DFT results

a free-standing (-201) film of 4 cation layers cut from θ (C2/m) Al2O3, indexed on a 11.8 × 2.9 × 5.6 Å cell, bare
functional: LDA on r2SCAN+rVV10 geometries
remark: not checked against measurements
energy of the crystal that it was cut from relative to the bulk α (corundum, R-3c) phase: 127.8 meV per cation